Computed values

1. monoclinic Y₄N₂Te₃ (010) surface (C2/m), t_film = 4.0 Å: r2SCAN meta-GGA γ_surf 0.6 J/m^2
2. hexagonal Gd₅Sb₃ (P6₃/mcm), neutral H in an interstitial position (Hᵢ), periodic cell with 32 atoms: DFT (PBEsol) electronic DOS in a window of about ±0.4 eV centered on the Fermi energy 2.354 states/eV per atom, spin polarization around the Fermi energy -74.81 %, total magnetic moment per cell 145.6 μ_B, largest on-site spin moment 7.266 μ_B
3. tetragonal Cs₂CaF₄ (I4/mmm), Ba on the Cs site (Ba_Cs), 1 of 10 replaced: r2SCAN meta-GGA unit cell dimension a 4.523 angstrom, lattice constant c 14.80 angstrom, average distance from the dopant site to its 9 nearest neighbors 2.817 angstrom, relative change in volume per atom 1.036 %
4. hexagonal Ti₃AsSe₃ (112̄0) surface (P6₃/m), t_film = 9.8 Å: rMS-RPBEl electronic DOS in a window of about ±0.2 eV centered on the Fermi energy 0.538 states/eV per atom
5. monoclinic PdZrWSe₆ (Cm), sheet, 2-layer: rVV10 electronic DOS in a window of about ±0.2 eV centered on the Fermi energy 0.286 states/eV per atom
6. monoclinic Zr₂TiRuN₄ (P2₁/m), neutral Ti-on-Zr antisite defect (Ti_Zr) (site 1 of 2), periodic cell with 32 atoms: HSEsol electronic DOS in a window of about ±0.4 eV centered on the Fermi energy 0.182 states/eV per atom
7. monoclinic K₂Na₂ThO₄ (C2/m): rMS-RPBEl calculated VBM–CBM gap 2.6 eV
8. tetragonal SrHfO3 (I4/mcm), Sb substituting for Hf, 1 in 6: r²SCAN+rVV10 (remark: doubtful: it includes the strain energy of another functional's geometry) substitution energy 8.2 eV
9. tetragonal CaAl₂Se₄ (100) surface (I422), t_film = 3.7 Å: HSE06 hybrid DFT calculated lowest direct band-gap energy E_dir 3.800 eV
10. tetragonal CoIr₃Pt₄Si₄ (I4̄2m): r2SCAN meta-GGA V/N 14 Å3/atom
11. CrPO5 (Cc): WC calculated largest gap near E_F 0.737 eV, calculated HOMO-LUMO gap 0.737 eV
12. orthorhombic CaCu₂O₃ (Pmmn), Co on the Ca site (Co_Ca), 1 of 8 replaced: r2SCAN meta-GGA spin polarization around the Fermi energy -10.20 %, largest on-site spin moment 2.580 μ_B
13. In4Al3P4As3 (Cm), S substituting for P (site 3 of 4), 1 in 12: r²SCAN+rVV10 (remark: doubtful) substitution energy 0.3 eV
14. cubic V₄GeSe₈ (F4̄3m), Sb on the Ge site (Sb_Ge), 1 of 4 replaced: DFT (PBEsol) electronic DOS in a window of about ±0.4 eV centered on the Fermi energy 0.539 states/eV per atom, spin polarization around the Fermi energy -9.92 %, total magnetic moment per cell 16.67 μ_B, largest on-site spin moment 0.990 μ_B
15. tetragonal NaGaO₂ (110) surface (I4̄2d), t_film = 3.7 Å: DFT (PBEsol) electron affinity χ 2.4 eV
16. VFe2S4 (Cm): PBEsol+SOC (remark: doubtful: it includes the strain energy of another functional's geometry) energy of mixing ΔE_mix (reference states: V₃S₄ and Fe₃S₄, both in space group C2/m) -46.22 meV atom⁻¹